The C$_{O}$–F$_{O}$ pair in baddeleyite (zirconium(IV) oxide) (charge 0, spin 1/2, on the O site with 4 Zr at a mean 2.21 Å and the O site with 3 Zr at a mean 2.09 Å, about C1 symmetry, nucleus: O with 4 Zr at 2.14 to 2.30 Å, 2.75 Å from the atom with the most spin) was studied in r2SCAN on HSE06 geometries (remark: this charge is never the stable one; in a test radical the isotropic part was over 25% off the all-electron value), where its isotropic ¹⁷O hyperfine constant A$_{iso}$ equals -15.1 MHz and its electron–nuclear dipolar coupling constant T for ¹⁷O (A∥ = A$_{iso}$ + 2T) equals -6.38 MHz.
The Sc$_{Hf}$–W$_{Hf}$ pair in monoclinic hafnium(IV) oxide in P2$_1$/c (charge 0, spin 1/2, about C1 symmetry, nucleus: O with 1 W at 1.92 Å and 2 Hf at 2.15 to 2.18 Å, 1.92 Å from the atom with the most spin) was studied in DD-PBE0 on HSE06 geometries, where its isotropic ¹⁷O hyperfine constant A$_{iso}$ equals 3.37 MHz, its electron–nuclear dipolar coupling constant T for ¹⁷O (A∥ = A$_{iso}$ + 2T) equals -5.70 MHz and its integrated spin magnetization in the atom's Voronoi volume equals 0.031 electrons.
La on Zr's site next to Ti on Hf's site in HfZrO4 in Pc (polar orthorhombic phase, Hf and Zr in alternate (001) planes, charge -2, spin 1/2, about C1 symmetry, nucleus: O with 1 Ti at 1.92 Å, 1 Hf at 2.03 Å and 1 La at 2.40 Å, 1.92 Å from the atom with the most spin) was studied in r2SCAN on HSE06 geometries (remark: in a test radical the isotropic part was over 25% off the all-electron value), where its isotropic ¹⁷O hyperfine constant A$_{iso}$ equals 5.36 MHz and its electron–nuclear dipolar coupling constant T for ¹⁷O (A∥ = A$_{iso}$ + 2T) equals -1.48 MHz.
Within DD-PBE0 on HSE06 geometries, the S$_{O}$–Cu$_{i}$ pair in α-quartz silicon(IV) oxide in P3$_2$21 (charge 0, spin 1/2, about C1 symmetry, nucleus: O with 2 Si at 1.64 Å and 1 Cu at 2.15 Å, 2.15 Å from the atom with the most spin) (remark: this charge is never the stable one) is found to have an isotropic ¹⁷O hyperfine constant A$_{iso}$ of -7.93 MHz, an electron–nuclear dipolar coupling constant T for ¹⁷O (A∥ = A$_{iso}$ + 2T) of -1.31 MHz, a ¹⁷O quadrupolar coupling constant C$_Q$ of -4.94 MHz and an integrated spin magnetization in the atom's Voronoi volume of 0.011 electrons.
The Si$_{Al}$–Zn$_{Al}$ pair in corundum (aluminum(III) oxide) (charge -1, spin 1/2, about C1 symmetry, nucleus: O with 1 Si at 1.74 Å and 3 Al at 1.89 to 2.08 Å, 1.74 Å from the atom with the most spin) was studied in DD-PBE0 on HSE06 geometries (remark: this charge is never the stable one), where its isotropic ¹⁷O hyperfine constant A$_{iso}$ equals -104 MHz, its electron–nuclear dipolar coupling constant T for ¹⁷O (A∥ = A$_{iso}$ + 2T) equals -8.13 MHz and its integrated spin magnetization in the atom's Voronoi volume equals 0.054 electrons.
Ir$_{Ti}$ in rutile titanium(IV) oxide (charge +1, spin 1, about D2h symmetry, nucleus: O with 3 Ti at 1.94 to 1.98 Å, 3.56 Å from the atom with the most spin, mean of 4 alike) was studied in DD-PBE0 on HSE06 geometries, where its isotropic ¹⁷O hyperfine constant A$_{iso}$ equals -0.84 MHz, its electron–nuclear dipolar coupling constant T for ¹⁷O (A∥ = A$_{iso}$ + 2T) equals -0.39 MHz, its ¹⁷O quadrupolar coupling constant C$_Q$ equals 1.53 MHz and its integrated spin magnetization in the atom's Voronoi volume equals 0.007 electrons.
Within DD-PBE0 on HSE06 geometries, the Si$_{Y}$–Zr$_{Y}$ pair in C-type yttrium sesquioxide (charge +1, spin 1/2, on the Y site with 6 O at a mean 2.28 Å and the Y site with 6 O at a mean 2.28 Å, about C1 symmetry, nucleus: O with 4 Y at 2.24 to 2.31 Å, 4.25 Å from the atom with the most spin) (remark: this charge is never the stable one) is found to have an isotropic ¹⁷O hyperfine constant A$_{iso}$ of -11.2 MHz, an electron–nuclear dipolar coupling constant T for ¹⁷O (A∥ = A$_{iso}$ + 2T) of -2.35 MHz, a ¹⁷O quadrupolar coupling constant C$_Q$ of -0.96 MHz and an integrated spin magnetization in the atom's Voronoi volume of 0.043 electrons.
Hf-site vanadium in hafnium(IV) silicate in I4$_1$/amd (charge -1, spin 1, about Cs symmetry, nucleus: O with 1 Si at 1.62 Å, 1 V at 2.10 Å and 1 Hf at 2.22 Å, 2.1 Å from the atom with the most spin, mean of 2 alike) was studied in DD-PBE0 on HSE06 geometries, where its isotropic ¹⁷O hyperfine constant A$_{iso}$ equals 3.25 MHz, its electron–nuclear dipolar coupling constant T for ¹⁷O (A∥ = A$_{iso}$ + 2T) equals -0.91 MHz and its integrated spin magnetization in the atom's Voronoi volume equals 0.010 electrons.
The Cu$_{Zn}$–Si$_{Zn}$ pair in zinc monoxide (charge +2, spin 1/2, about C1 symmetry, nucleus: O with 1 Si at 1.64 Å and 2 Zn at 2.07 to 2.09 Å, 2.51 Å from the atom with the most spin) was studied in DD-PBE0 on HSE06 geometries, where its isotropic ¹⁷O hyperfine constant A$_{iso}$ equals 2.21 MHz, its electron–nuclear dipolar coupling constant T for ¹⁷O (A∥ = A$_{iso}$ + 2T) equals -0.32 MHz, its ¹⁷O quadrupolar coupling constant C$_Q$ equals -3.10 MHz and its integrated spin magnetization in the atom's Voronoi volume equals -0.002 electrons.
The Cl$_{O}$–N$_{O}$ pair in beta-gallium sesquioxide in C2/m (charge +1, spin 1/2, on the O site with 3 Ga at a mean 1.91 Å and the O site with 3 Ga at a mean 1.87 Å, about C1 symmetry, nucleus: O with 3 Ga at 1.84 to 1.97 Å, 2.67 Å from the atom with the most spin) was studied in DFT-HSE06, where its isotropic ¹⁷O hyperfine constant A$_{iso}$ equals -21.9 MHz, its electron–nuclear dipolar coupling constant T for ¹⁷O (A∥ = A$_{iso}$ + 2T) equals -9.60 MHz, its ¹⁷O quadrupolar coupling constant C$_Q$ equals 5.45 MHz, its η$_Q$ equals 0.02, its integrated spin magnetization in the atom's Voronoi volume equals 0.054 electrons and its net s-electron spin within the atom's projector augmented-wave sphere equals 0.003 electrons.
Within DD-PBE0 on HSE06 geometries, Os$_{Ti}$ in tetragonal strontium titanium trioxide (charge +3, spin 1/2, about C1 symmetry, nucleus: O with 1 Os at 1.89 Å, 1 Ti at 2.12 Å and 2 Sr at 2.76 to 2.82 Å, 1.89 Å from the atom with the most spin, mean of 2 alike) (remark: some of the distortion may be the host's own) is found to have an isotropic ¹⁷O hyperfine constant A$_{iso}$ of -4.53 MHz, an electron–nuclear dipolar coupling constant T for ¹⁷O (A∥ = A$_{iso}$ + 2T) of -15.4 MHz, a ¹⁷O quadrupolar coupling constant C$_Q$ of -3.40 MHz and an integrated spin magnetization in the atom's Voronoi volume of 0.098 electrons.